Calculated properties

crystal & space group & case & functional & remark & result & observed \\
\hline
cobalt metal & Fm$\bar{3}$m, #225 & (11 $\bar{1}$ 1) free surface, unreconstructed, vicinal to (100) & r²SCAN+rVV10 on rescaled PBEsol geometries & not checked against measurements & work function 4.4 eV & - \\
carbon & Fd$\bar{3}$m, #227 & decohesion at a (111) layer of interstitial lithium atoms, 4.56 Li per nm² or 1 per 4 primitive cells of the plane, neutral cell, cut between atomic planes 1.54 Å apart, with Li on the relaxed surface after cleaving & DFT (r2SCAN) & may depend on the slab's thickness & work function (of the face with Li) 1.1 eV & - \\
zirconium(IV) carbide(210) & Fm$\bar{3}$m, #225 & 15.8 Å slab, relaxed in the 1×1 cell, cut between atomic planes 1.05 Å apart, with Zr and C outermost on both sides & DFT (r2SCAN) & - & work function 3.6 eV & ZrC (Fm-3m): work function 3.8 eV \\
Ge & Fd-3m & (111) surface, 29.5 Å slab, cut between atomic planes 2.46 Å apart, reconstructed in a cell of 4.02 × 6.96 Å & DFT (r2SCAN) & - & work function 4.7 eV & Ge (diamond, Fd-3m): work function 5 eV \\
CuAl2 & I4/mcm & (101) surface, C16 structure, 18.7 Å slab, relaxed in the 1×1 cell, cut between atomic planes 1.20 Å apart, with Al outermost on both sides & DFT (r2SCAN) & - & work function 4.6 eV & - \\
iridium & Fm$\bar{3}$m, #225 & decohesion at a (111) layer of interstitial helium atoms, 3.91 He per nm² or 1 per 4 primitive cells of the plane, neutral cell, cut between atomic planes 2.22 Å apart, with He on the relaxed surface after cleaving & DFT (r2SCAN) & - & work function (of the face with He) 5.5 eV & - \\
iron monoaluminide(111) & Pm$\bar{3}$m, #221 & 16.4 Å slab, relaxed in the 1×1 cell, cut between atomic planes 0.82 Å apart, with Fe outermost on one side and Al on the other & DFT (r2SCAN) & a lower, probably false magnetic state was set aside & work function (on the side cut with Fe outermost) 4.7 eV; work function (on the side cut with Al outermost) 4.8 eV & - \\
IrAl$_3$(01$\bar{1}$2) & P6$_3$/mmc, #194 & Na3As-type structure, 16.0 Å slab, relaxed in the 1×1 cell, cut between atomic planes 0.89 Å apart, with Ir and Al outermost on both sides & DFT (r2SCAN) & - & work function 4.2 eV & - \\